Formula & Symmetry & Case & Theory & Remark & Result \\
\hline
corundum (Al2O3) & - & Ca–Si defect pair (CaAl–SiAl), defect charge of 0 & DFT (r2SCAN) & such values missed their lab check & initial-state O 1s binding-energy shift from the perfect crystal (mean over 3 atoms 1.5 Å from the defect's centre) 0.03 eV; initial-state O 1s binding-energy shift from the perfect crystal (mean over 3 atoms 2.8 Å from the defect's centre, the lower in value of 2 sorts there) -0.84 eV; initial-state O 1s binding-energy shift from the perfect crystal (mean over 3 atoms 2.8 Å from the defect's centre, the higher in value of 2 sorts there) 0.42 eV; initial-state O 1s binding-energy shift from the perfect crystal (mean over 2 atoms 4.6 Å from the defect's centre) -0.36 eV \\
monoclinic ZrO2 & P21/c & La on Zr's site next to Nb on Zr's site, charge 0 & DFT (r2SCAN) & such values missed their lab check & initial-state O 1s binding-energy shift from the perfect crystal (one atom 4.2 Å from the defect's centre) -0.22 eV; initial-state O 1s binding-energy shift from the perfect crystal (one atom 4.3 Å from the defect's centre) -0.12 eV \\